Q: What does RPBE//rev-vdW-DF2 give for the surface step HCOOH* + F* → HCOO* + HF* on an Rh(111) slab carrying 9.9 preadsorbed F atoms per nm² (A = 1.01 nm²) (remark: only an estimate, as no saddle converged; the clean surface's value is doubtful; it binds differently on the clean surface)?
A: The change in apparent activation energy relative to the clean surface, both measured from the gas phase is 1.28 eV.

Q: What does rev-vdW-DF2 give for the SiH3SiH2SiH2–H bond-breaking step Si3H8* → SiH3SiH2SiH2* + H* on Si-terminated t-MoSi2(112) with 2.4 (CH3)3CN nm⁻² preadsorbed (A = 1.65 nm²) (remark: this method missed its lab check on clean surfaces' barriers; the clean surface's cell may differ in width)?
A: The change in apparent activation energy relative to the clean surface, both measured from the gas phase is 0.75 eV.

Task: estimate the r2SCAN+rVV10//rev-vdW-DF2 result for the reaction Ru(C2H5)Cp(CO)2* + H* → RuCp(CO)2* + C2H6* on Ru(10-15) precovered with 11.8 H per nm² (A = 1.69 nm²) (remark: the same calculation in rev-vdW-DF2 missed its lab check on clean surfaces' barriers; it binds differently on the clean surface; the clean surface's cell may differ in width).
Answer: change in apparent activation energy relative to the clean surface, both measured from the gas phase 0.81 eV

Q: What does r2SCAN+rVV10//rev-vdW-DF2 give for the reaction Ir(MeCp)(chd)* → Ir(chd)* + (MeCp)* on Ir(211) precovered with 7.7 CO per nm² (1.82 nm² cell, chd: 1,3-cyclohexadiene) (remark: the same calculation in rev-vdW-DF2 missed its lab check on clean surfaces' barriers; it binds differently on the clean surface)?
A: The change in apparent activation energy relative to the clean surface, both measured from the gas phase is 2.49 eV.

Task: estimate the optB88-vdW//rev-vdW-DF2 result for H loss from adsorbed SiH3N(CH3)2 to give SiH2N(CH3)2* and H* on the Ni/Si termination of NiSi(111) after preadsorption of 6.9 Cl atoms nm⁻² (A = 1.16 nm²) (remark: the same calculation in rev-vdW-DF2 missed its lab check on clean surfaces' barriers; the surface itself rearranges; the layer rearranges into a higher form than its reference, and a lower one may exist; the clean surface's value is doubtful; it binds differently on the clean surface).
Answer: change in apparent activation energy relative to the clean surface, both measured from the gas phase 1.53 eV

Q: What does r2SCAN+rVV10//rev-vdW-DF2 give for HCl* → Cl* + H* bond scission on Al-terminated RuAl (100) pre-covered with 5.6 Cl nm⁻² (A = 1.07 nm²) (remark: the same calculation in rev-vdW-DF2 missed its lab check on clean surfaces' barriers; the search may have missed a lower arrangement of the layer; it binds differently on the clean surface; the clean surface's value is doubtful)?
A: The change in apparent activation energy relative to the clean surface, both measured from the gas phase is -0.28 eV.

Task: estimate the optB88-vdW//rev-vdW-DF2 result for the reaction Ta(N(CH3)2)2* → Ta(N(CH3)2)* + N(CH3)2* on Al-terminated Al3Ta(110) precovered with 17.2 Al per nm² (A = 1.4 nm²) (remark: the same calculation in rev-vdW-DF2 missed its lab check on clean surfaces' barriers; a lower path, on which other bonds change too, may exist; the clean surface was searched harder than the layer).
Answer: change in apparent activation energy relative to the clean surface, both measured from the gas phase 0.00 eV

Q: What does optB88-vdW//rev-vdW-DF2 give for the reaction SiCl3* → SiCl2* + Cl* on Si-terminated NiSi2(111) precovered with 7.8 O per nm² (1.15 nm² cell) (remark: the same calculation in rev-vdW-DF2 missed its lab check on clean surfaces' barriers; the layer has a lower arrangement that the search missed; the surface itself rearranges; counts from the reactant's rearranged layer; the search may have missed a lower arrangement of the layer; may include a further rebuilding of the surface)?
A: The change in apparent activation energy relative to the clean surface, both measured from the gas phase is 0.00 eV.

Task: estimate the RPBE//rev-vdW-DF2 result for the reaction Mo((CH3)3CN)2Cl2* + Si* → Mo((CH3)3CN)2Cl* + SiCl* on Mo(110) precovered with 11.4 Si per nm² (A = 1.75 nm²) (remark: the surface itself rearranges; the clean surface's cell may differ in width).
Answer: change in apparent activation energy relative to the clean surface, both measured from the gas phase 1.98 eV

Task: estimate the RPBE//rev-vdW-DF2 result for the reaction Ti(N(CH3)2)3(Cp)* → Ti(cyclo[CCHCHCHCH])(N(CH3)2)3* + H* on Si-terminated C54-TiSi2(111) precovered with 8.8 Si per nm² (A = 1.82 nm²) (remark: the search may have missed a lower arrangement of the layer; the barrier may be too low, as DFT didn't follow the whole path; the clean surface was searched harder than the layer).
Answer: change in apparent activation energy relative to the clean surface, both measured from the gas phase -0.03 eV